First-principles data

Ni₅Pt₃ (No. 156) by r2SCAN meta-GGA → mean atomic volume 12.7 Å^3/atom